{"formula": "bare Ge(100), with buckled dimers (p(2×2))", "case": "C atom (bonded to H and 2 C) of intact adsorbed hexafluoroacetylacetone (enol), coverage 0.78 per nm²", "xc": "r2SCAN on r2SCAN+rVV10 geometries", "Bader charge on C in the ground state [e]": -0.07, "final-state Bader charge of C, including the core-hole charge [e]": -1.21, "change in adsorbate Bader electron population from the ground state to the core-hole state (overestimates electron transfer)": 0.32}
{"formula": "bare MgO(100)", "case": "C atom (bonded to H, 2 C and Co; one of 5 alike) of intact adsorbed CoCp(CO)2, coverage 0.71 per nm²", "xc": "r2SCAN on r2SCAN+rVV10 geometries", "Bader charge on C in the ground state [e]": -0.03, "spread of the C 1s initial-state shifts across like atoms (highest minus lowest) [eV]": 0.43}